First-principles data

Task: estimate the HSE06 on r²SCAN geometries result for an In atom (neighbours O at 2.11, 2.14, 2.15, 2.27 and 2.35 Å; H at 1.93 Å; nearest metal In at 3.19 Å; 1.93 Å from the defect) at an O vacancy holding one H (charge +1; as H on metal; the missing O was bonded to 4 In; nearest metals In at 2.1 Å, In at 2.2 Å, In at 2.3 Å, In at 2.8 Å and In at 3.8 Å) in amorphous multicomponent oxide with In, Ga and Zn cations in a mole ratio of 4:1:1 (remark: such values missed their lab check, which had only other elements; a learned potential made the glass).
Answer: indium-115 quadrupolar coupling C_Q 251 MHz and asymmetry ηQ of the quadrupole coupling tensor 0.44

Q: What does LAK on r²SCAN geometries give for an In atom (bonded to 6 O; 3.98 Å from the defect) at an O vacancy with one H 2.5 Å away (charge -1; as H on metal; the missing O was bonded to 4 In; the metals nearest to the vacant site are In at 1.9 Å, In at 2.0 Å, In at 2.5 Å, In at 2.7 Å and Ga at 3.6 Å) in a-InGaZnO4 at a low density of 5.53 g/cm³ (remark: such values missed their lab check, which had only other elements; a learned potential made the glass; metals trap two of the electrons, and in HSE06 such forms are almost never as stable as charge +1; includes a lasting rearrangement of the glass)?
A: The indium-115 quadrupolar coupling C_Q is 173 MHz.

Task: estimate the r2SCAN result for an In atom (with a share of the trapped electrons; neighbours O at 2.11, 2.15 and 2.17 Å; nearest metal In at 2.71 Å; 2.01 Å from the defect) at an O vacancy with one H 3.7 Å away (charge -1; as H on metal; the missing O was bonded to 2 In and 1 Ga; the metals nearest to the vacant site are In at 2.0 Å, In at 2.0 Å, In at 3.4 Å, In at 3.4 Å and In at 3.5 Å) in amorphous indium gallium oxide with an atomic In:Ga ratio of 3:1 (remark: such values missed their lab check, which had only other elements; a learned potential made the glass; metals trap two of the electrons, and in HSE06 such forms are almost never as stable as charge +1).
Answer: indium-115 quadrupolar coupling C_Q -471 MHz and asymmetry ηQ of the quadrupole coupling tensor 0.06

Q: What does HSE06 on r²SCAN geometries give for an In atom (with a share of the trapped electrons; neighbours O at 2.21, 2.29, 2.35, 2.39 and 2.44 Å; nearest metal In at 3.02 Å; 3.25 Å from the defect) at an O vacancy holding one H (charge -1; as H on metal; the missing O was bonded to 2 In, 1 Ga and 1 Zn; nearest metals Zn at 1.8 Å, Ga at 2.0 Å, In at 2.2 Å, In at 2.6 Å and In at 3.3 Å) in amorphous multicomponent oxide with In, Ga and Zn cations in a mole ratio of 3:2:1 (remark: such values missed their lab check, which had only other elements; a learned potential made the glass; it may ionize in a larger cell; metals trap two of the electrons, and in HSE06 such forms are almost never as stable as charge +1; includes a lasting rearrangement of the glass)?
A: The indium-115 quadrupolar coupling C_Q is -258 MHz and the asymmetry ηQ of the quadrupole coupling tensor is 0.77.

Q: What does r2SCAN give for an In atom (bonded to 5 O; 3.86 Å from the defect) at an O vacancy with one H 2.0 Å away (charge -1; as H on metal; the missing O was bonded to 3 In; the metals nearest to the vacant site are In at 1.7 Å, In at 1.7 Å, In at 2.2 Å, Ga at 3.6 Å and Ga at 3.6 Å) in amorphous multicomponent oxide with In, Ga and Zn cations in a mole ratio of 3:1:2 (remark: such values missed their lab check, which had only other elements; a learned potential made the glass; metals trap two of the electrons, and in HSE06 such forms are almost never as stable as charge +1)?
A: The indium-115 quadrupolar coupling C_Q is 240 MHz and the asymmetry ηQ of the quadrupole coupling tensor is 0.87.

Task: estimate the HSE06 on r²SCAN geometries result for an In atom (with a share of the trapped electrons; neighbours O at 2.09, 2.12, 2.12 and 2.20 Å; nearest metal Ga at 2.81 Å; 2.05 Å from the defect) at an O vacancy with one H 2.5 Å away (charge -1; as H on metal; the missing O was bonded to 3 In and 1 Ga; the metals nearest to the vacant site are Ga at 1.6 Å, In at 2.1 Å, In at 2.2 Å, In at 2.4 Å and In at 3.6 Å) in amorphous multicomponent oxide with In, Ga and Zn cations in a mole ratio of 10:1:1 (remark: such values missed their lab check, which had only other elements; a learned potential made the glass; the structure isn't a minimum in HSE06; metals trap two of the electrons, and in HSE06 such forms are almost never as stable as charge +1).
Answer: indium-115 quadrupolar coupling C_Q 221 MHz and asymmetry ηQ of the quadrupole coupling tensor 0.19

Q: What does r2SCAN give for an In atom (bonded to 4 O; to 5 O without the defect; 2.64 Å from the defect) at an O vacancy holding one H (charge +1; as H on metal; the missing O was bonded to 1 In, 1 Ga and 1 Zn; nearest metals Ga at 1.8 Å, Zn at 2.3 Å, In at 2.6 Å, Ga at 3.2 Å and Zn at 3.3 Å) in amorphous multicomponent oxide with In, Ga and Zn cations in a mole ratio of 1:2:1 (remark: such values missed their lab check, which had only other elements; a learned potential made the glass)?
A: The indium-115 quadrupolar coupling C_Q is -251 MHz and the asymmetry ηQ of the quadrupole coupling tensor is 0.44.

Task: estimate the HSE06 on r²SCAN geometries result for an In atom (bonded to 5 O; to 6 O without the defect; 2.31 Å from the defect) at an O vacancy with one H 4.6 Å away (charge -1; as H on metal; the missing O was bonded to 3 In and 1 Zn; the metals nearest to the vacant site are In at 1.7 Å, In at 2.3 Å, In at 2.5 Å, In at 2.5 Å and Zn at 3.5 Å) in amorphous In-Zn oxide (In:Zn = 1:1) (remark: such values missed their lab check, which had only other elements; a learned potential made the glass; it may ionize in a larger cell; metals trap two of the electrons, and in HSE06 such forms are almost never as stable as charge +1).
Answer: indium-115 quadrupolar coupling C_Q 273 MHz

Q: What does LAK on r²SCAN geometries give for an In atom (bonded to 5 O and 1 H; to 5 O without the defect; 1.98 Å from the defect) at interstitial H (charge -1; as H on metal; nearest metals Zn at 1.6 Å, In at 2.0 Å, In at 2.7 Å, Ga at 3.1 Å and In at 3.4 Å) in amorphous multicomponent oxide with In, Ga and Zn cations in a mole ratio of 3:1:1 (remark: such values missed their lab check, which had only other elements; a learned potential made the glass; usually not the lowest form at this charge)?
A: The indium-115 quadrupolar coupling C_Q is -178 MHz.

Q: What does r2SCAN give for an In atom (bonded to 6 O at 2.09 to 2.31 Å) in amorphous indium gallium oxide with an atomic In:Ga ratio of 2:1 (defect-free quenched configuration #5) (remark: such values missed their lab check, which had only other elements; a learned potential made the glass)?
A: The indium-115 quadrupolar coupling C_Q is 157 MHz and the asymmetry ηQ of the quadrupole coupling tensor is 0.40.

Task: estimate the r2SCAN result for an In atom (bonded to 6 O; 2.49 Å from the defect) at interstitial H (charge +1; as a hydroxyl; nearest metals In at 2.5 Å, In at 2.6 Å, Zn at 2.6 Å, In at 2.7 Å and Zn at 2.7 Å) in amorphous multicomponent oxide with In, Ga and Zn cations in a mole ratio of 5:1:3 (remark: such values missed their lab check, which had only other elements; a learned potential made the glass).
Answer: indium-115 quadrupolar coupling C_Q 205 MHz and asymmetry ηQ of the quadrupole coupling tensor 0.40

Task: estimate the r2SCAN result for an In atom (bonded to 6 O at 2.07 to 2.30 Å) in amorphous multicomponent oxide with In, Ga and Zn cations in a mole ratio of 2:1:2 (defect-free quenched configuration #7) (remark: such values missed their lab check, which had only other elements; a learned potential made the glass).
Answer: indium-115 quadrupolar coupling C_Q -134 MHz and asymmetry ηQ of the quadrupole coupling tensor 0.84

Q: What does LAK on r²SCAN geometries give for an In atom (neighbours O at 2.09, 2.10, 2.13, 2.30 and 2.38 Å; H at 1.81 Å; nearest metal Ga at 3.00 Å; 1.81 Å from the defect) at interstitial H (charge -1; as H on metal; nearest metals In at 1.8 Å, Ga at 1.9 Å, Ga at 2.6 Å, In at 2.7 Å and Ga at 3.2 Å) in amorphous indium gallium oxide with an atomic In:Ga ratio of 1:2 (remark: such values missed their lab check, which had only other elements; a learned potential made the glass; usually not the lowest form at this charge)?
A: The indium-115 quadrupolar coupling C_Q is -281 MHz and the asymmetry ηQ of the quadrupole coupling tensor is 0.35.

Q: What does HSE06 on r²SCAN geometries give for an In atom (bonded to 6 O; 3.91 Å from the defect) at an O vacancy holding two H (charge +2; as one H on metal and a hydroxyl; the missing O was bonded to 2 In and 2 Zn; nearest metals In at 2.1 Å, In at 2.2 Å, Zn at 2.6 Å, Zn at 3.1 Å and Zn at 3.2 Å) in amorphous multicomponent oxide with In, Ga and Zn cations in a mole ratio of 2:1:3 (remark: such values missed their lab check, which had only other elements; a learned potential made the glass)?
A: The indium-115 quadrupolar coupling C_Q is -224 MHz.

Task: estimate the HSE06 on r²SCAN geometries result for an In atom (bonded to 4 O and 1 H; to 5 O without the defect; 2.11 Å from the defect) at interstitial H (charge -1; as H on metal; nearest metals Zn at 1.8 Å, In at 2.0 Å, In at 2.1 Å, Zn at 2.9 Å and Zn at 2.9 Å) in amorphous indium zinc oxide with an atomic In:Zn ratio of 1:2 (remark: such values missed their lab check, which had only other elements; a learned potential made the glass; usually not the lowest form at this charge; includes a lasting rearrangement of the glass).
Answer: indium-115 quadrupolar coupling C_Q -280 MHz

Q: What does LAK on r²SCAN geometries give for an In atom (bonded to 6 O; to 5 O without the defect; 3.00 Å from the defect) at interstitial H (charge -1; as a hydroxyl; nearest metals Zn at 2.4 Å, Zn at 2.5 Å, In at 2.7 Å, In at 2.8 Å and In at 3.0 Å) in amorphous indium zinc oxide with an atomic In:Zn ratio of 2:1 (remark: such values missed their lab check, which had only other elements; a learned potential made the glass; metals trap two of the electrons, and in HSE06 such forms are almost never as stable as charge +1; includes a lasting rearrangement of the glass)?
A: The indium-115 quadrupolar coupling C_Q is -167 MHz.

Q: What does r2SCAN give for an In atom (bonded to 6 O; 2.48 Å from the defect) at an O vacancy holding one H (charge +1; as H on metal; the missing O was bonded to 4 In; nearest metals In at 2.0 Å, In at 2.4 Å, In at 2.5 Å, In at 2.6 Å and In at 3.4 Å) in am-In2O3 (remark: such values missed their lab check, which had only other elements; a learned potential made the glass)?
A: The indium-115 quadrupolar coupling C_Q is 322 MHz and the asymmetry ηQ of the quadrupole coupling tensor is 0.72.

Q: What does LAK on r²SCAN geometries give for an In atom (bonded to 5 O; 3.64 Å from the defect) at an O vacancy holding one H (charge -1; as H on metal; the missing O was bonded to 3 In; nearest metals In at 1.8 Å, In at 2.1 Å, In at 2.4 Å, In at 3.4 Å and In at 3.6 Å) in amorphous In-Zn oxide (In:Zn = 5:1) (remark: such values missed their lab check, which had only other elements; a learned potential made the glass; it may ionize in a larger cell; metals trap two of the electrons, and in HSE06 such forms are almost never as stable as charge +1; the sign means little, as η is near 1)?
A: The indium-115 quadrupolar coupling C_Q is -150 MHz.

Task: estimate the HSE06 on r²SCAN geometries result for an In atom (neighbours O at 2.07, 2.11, 2.16, 2.18, 2.24 and 2.24 Å; nearest metal Ga at 2.88 Å; 3.06 Å from the defect) at interstitial H (charge +1; as a hydroxyl; nearest metals Ga at 2.4 Å, Ga at 2.6 Å, Ga at 2.9 Å, Ga at 2.9 Å and In at 3.1 Å) in amorphous indium gallium oxide with an atomic In:Ga ratio of 1:5 (remark: such values missed their lab check, which had only other elements; a learned potential made the glass; includes a lasting rearrangement of the glass).
Answer: indium-115 quadrupolar coupling C_Q -227 MHz and asymmetry ηQ of the quadrupole coupling tensor 0.42

Task: estimate the LAK on r²SCAN geometries result for an In atom (bonded to 6 O; 3.83 Å from the defect) at interstitial H (charge -1; as H on metal; nearest metals Zn at 1.7 Å, In at 1.9 Å, Zn at 2.2 Å, Zn at 3.3 Å and In at 3.5 Å) in amorphous In-Ga-Zn oxide (In:Ga:Zn = 5:1:6) (remark: such values missed their lab check, which had only other elements; a learned potential made the glass; usually not the lowest form at this charge).
Answer: indium-115 quadrupolar coupling C_Q -201 MHz

Task: estimate the HSE06 on r²SCAN geometries result for an In atom (bonded to 5 O; 2.82 Å from the defect) at interstitial H (charge -1; as a hydroxyl; nearest metals Zn at 2.4 Å, In at 2.5 Å, In at 2.5 Å, Ga at 2.7 Å and Ga at 2.7 Å) in amorphous In-Ga-Zn oxide (In:Ga:Zn = 2:3:1) (remark: such values missed their lab check, which had only other elements; a learned potential made the glass; metals trap two of the electrons, and in HSE06 such forms are almost never as stable as charge +1).
Answer: indium-115 quadrupolar coupling C_Q 175 MHz